1. MgZnGe (space group Pnma): r2SCAN unscreened plasma energy of free electrons 3.12 eV, least unscreened plasma energy over polarisations 2.82 eV, lowest plasmon 14.47 eV, sunlight absorbed by an opaque piece 46 %, daylight through a 10 nm film 10 %, width of hyperbolic range 0.00 eV
2. Ti4RhIr (space group P4/mmm): r2SCAN unscreened plasma energy of free electrons 3.78 eV, least unscreened plasma energy over polarisations 3.04 eV, lowest plasmon 10.54 eV, sunlight absorbed by an opaque piece 41 %, daylight through a 10 nm film 13 %, width of hyperbolic range 0.00 eV
3. Zr2Rh3Ir3 (space group Pmmm): r2SCAN unscreened plasma energy of free electrons 5.97 eV, least unscreened plasma energy over polarisations 5.41 eV, lowest plasmon 12.59 eV, plasmonic quality −ε1/ε2 at 633 nm 0.09, sunlight absorbed by an opaque piece 37 %, daylight through a 10 nm film 23 %
4. Y5CuPb3 (space group P63/mcm): r2SCAN unscreened plasma energy of free electrons 2.19 eV, least unscreened plasma energy over polarisations 1.64 eV, lowest plasmon 13.37 eV, sunlight absorbed by an opaque piece 50 %, daylight through a 10 nm film 27 %, width of hyperbolic range 0.00 eV
5. Sc6Ge2PTe3 (space group C2/m): r2SCAN unscreened plasma energy of free electrons 2.90 eV, least unscreened plasma energy over polarisations 2.49 eV, lowest plasmon 0.70 eV, width of clear window above plasmon 0.00 eV, sunlight absorbed by an opaque piece 59 %, daylight through a 10 nm film 36 %
6. Y4Pd3Ge (space group Pmm2): r2SCAN unscreened plasma energy of free electrons 3.32 eV, least unscreened plasma energy over polarisations 1.88 eV, lowest plasmon 12.62 eV, plasmonic quality −ε1/ε2 at 633 nm 0.22, sunlight absorbed by an opaque piece 45 %, daylight through a 10 nm film 33 %
7. NbRuRhPd (space group Pmmm): r2SCAN unscreened plasma energy of free electrons 5.49 eV, least unscreened plasma energy over polarisations 4.91 eV, lowest plasmon 9.52 eV, plasmonic quality −ε1/ε2 at 633 nm 0.05, sunlight absorbed by an opaque piece 34 %, daylight through a 10 nm film 8 %
8. TaNb3Ir4 (space group Pmma): r2SCAN unscreened plasma energy of free electrons 5.35 eV, least unscreened plasma energy over polarisations 4.61 eV, lowest plasmon 13.49 eV, sunlight absorbed by an opaque piece 37 %, daylight through a 10 nm film 18 %, width of hyperbolic range 0.00 eV